Computed values

Pd4Y (No. 87) was studied in r2SCAN meta-GGA, where its minimum Pd–Pd interatomic distance equals 2.74 Å and its nearest-neighbour bond length d(Y–Pd) equals 2.89 Å.
NiDy3Si2 (No. 62) was studied in r2SCAN meta-GGA, where its rigidity modulus equals 50.8 GPa, its modulus of elasticity in tension equals 127 GPa, its Poisson's ratio (μ) equals 0.25, its theoretical density equals 7.72 g cm⁻³, its bulk modulus equals 83.8 GPa and its AU equals 0.44.
Within r2SCAN meta-GGA, In2Pd2Mg (No. 127) is found to have a Bader partial charge averaged over Mg sites of 1.53 e, a Bader partial charge averaged over Pd sites of -1.08 e and a Bader partial charge averaged over In sites of 0.32 e.
Within r2SCAN meta-GGA, Ni5Ce2C3 (No. 127) is found to have a N(EF) of 0.72 per eV per atom.
Co2CeAs2 (No. 139) was studied in r2SCAN meta-GGA, where its normalized volume derivative of the magnetic moment, (V/M)(dM/dV) equals 0.87 and its bulk modulus equals 103 GPa.
AlScSi (No. 189) was studied in r2SCAN meta-GGA, where its bulk resistivity times mean free path along the axis where the product is largest equals 29.8 ×10⁻¹⁶ Ω m².
In2Ag3Hf2 (No. 12) was studied in r2SCAN meta-GGA, where its real dielectric function ε1(633 nm) equals -0.76 and its imaginary part of the relative permittivity at 633 nm equals 22.
Within r²SCAN+U, CaNi2V2O18P4 (No. 26) is found to have a hole eff. mass (a direction) of 2.3 mₑ and a hole effective mass along the c axis of 16 mₑ.
Zn3Pd2Ba2 (No. 12) was studied in r2SCAN meta-GGA, where its Bader partial charge averaged over Ba sites equals 1.12 e, its Bader partial charge averaged over Pd sites equals -0.93 e and its Bader partial charge averaged over Zn sites equals -0.12 e.
MoCrCo (Imma) was studied in r2SCAN meta-GGA, where its ωp equals 3.21 eV, its rms band velocity at the Fermi level equals 2.78 ×10⁵ m/s, its interconnect figure of merit ρλ equals 14.3 ×10⁻¹⁶ Ω m², its smallest principal plasma frequency equals 3.04 eV, its max. plasma freq. equals 3.36 eV and its resistivity scaling figure of merit ρλ for the best axis equals 13.2 ×10⁻¹⁶ Ω m².
FeNb4Si3 (No. 140) was studied in r2SCAN meta-GGA, where its enthalpy of formation equals -0.64 eV/atom.
UScRa2O6 (No. 225) was studied in r²SCAN+U, where its nearest-neighbour bond length d(Sc–O) equals 2.14 Å, its nearest-neighbour bond length d(U–O) equals 2.16 Å and its nearest-neighbour bond length d(Ra–O) equals 3.04 Å.
CdCu2GeSe2S2 (No. 42) was studied in r2SCAN meta-GGA, where its Cu 3d electron count per atom (filled states) equals 9.8, its band center ε_3d − E_VBM of occupied Cu states equals -1.86 eV, its Cd 4d electron count per atom (filled states) equals 10, its band center ε_4d − E_VBM of occupied Cd states equals -8.98 eV, its Ge 4s electron count per atom (filled states) equals 1.3 and its band center ε_4s − E_VBM of occupied Ge states equals -10.47 eV.
Within r2SCAN meta-GGA, Ga5ZnCa6 (No. 65) is found to have a Bader partial charge averaged over Ca sites of 1.30 e, a Bader partial charge averaged over Zn sites of -1.07 e and a Bader partial charge averaged over Ga sites of -1.35 e.
AuRhSr2Ba6 (No. 225) was studied in r2SCAN meta-GGA, where its barium electric field gradient (Vzz) equals -6.68 ×10²¹ V/m², its EFG asymmetry parameter η at the Ba site equals 0.00, its Ba quadrupolar coupling magnitude equals 38.1 MHz, its position of the highest-frequency peak in the barium NQR spectrum equals 19.1 MHz, its strontium electric field gradient (Vzz) equals 0.00 ×10²¹ V/m² and its rhodium electric field gradient (Vzz) equals 0.00 ×10²¹ V/m².
Within r2SCAN meta-GGA, Au2Hf (No. 139) is found to have an average spin moment per Hf atom including induced moments of 0.16 μB.